Computed values

1. CH3CH(CH3)OH_ads on molybdenum (110): optB88-vdW//rev-vdW-DF2 (remark: the same calculation in rev-vdW-DF2 missed its lab check on binding energies) G_ads (harmonic), 10 Pa, 200 °C 0.18 eV, G_ads (harmonic), 10 Pa, 300 °C 0.43 eV, G_ads (harmonic), 10 Pa, 400 °C 0.68 eV